Calculated properties

crystal & case & method & remark & result \\
\hline
HF adsorbed on bare RuO2(110) & coverage 0.85 per nm², reacted: split into F (on Ru) and H (on O), 1 F-H bond opened & RPBE & the slab's magnetism is unchecked & d_min(F_ads-Ru_surf) 1.95 Å \\
HF on Ru(0001) with 9.8 preadsorbed F atoms per nm² & supercell area of 1.02 nm² & rev-vdW-DF2 & an adsorbed state may be short-lived & d_min(F–Ru), adsorbate F to surface Ru 2.19 Å; fluorine–hydrogen bond length in the adsorbate 1.05 Å \\